Computed values

Compound, Space group, Functional, Remark, ΔHf [eV per atom]
SmNd, "P6₃/mmc, No. 194", DFT-PBEsol, -, 0.0
IrRhCo2, R-3m, DFT-r2SCAN, doubtful: it includes the strain energy of another functional's geometry, 0.1